Simulation summary

| Crystal | Symmetry | System | Functional | Remark | CQ(¹⁷O) [MHz] | Voronoi spin population of the atom [electrons] |
|---|---|---|---|---|---|---|
| monoclinic HfO2 | P21/c | Se on O's site, charge +3, spin 1/2, on the O site with 3 Hf at a mean 2.08 Å, about C1 symmetry, nucleus: O with 4 Hf at 2.11 to 2.27 Å, 2.89 Å from the atom with the most spin | r2SCAN on HSE06 geometries | this charge is never the stable one | -0.94 | 0.022 |
| θ-Al2O3 | - | N at the O position neighboring N at the O position (N_O–N_O), charge -1, spin 1/2, on the O site with 3 Al at a mean 1.79 Å and the O site with 3 Al at a mean 1.79 Å, about C2h symmetry, nucleus: O with 3 Al at 1.78 to 1.87 Å, 2.92 Å from the atom with the most spin, mean of 4 alike | r2SCAN on HSE06 geometries | this charge is never the stable one | 2.83 | 0.006 |